Computed values

Within LDA, Ga₃TeSe₂ (space group C2/m, No. 12) (remark: doubtful: it includes the strain energy of another functional's geometry) is found to have a heat of formation of -0.45 eV atom⁻¹. Within PET-MAD-S 1.6+D3(BJ) (machine-learned potential), MgRb₂IBr₃ (space group Immm, No. 71) (remark: without LO-TO splitting) is found to have a highest-frequency Γ mode without LO–TO splitting of 212 cm-1.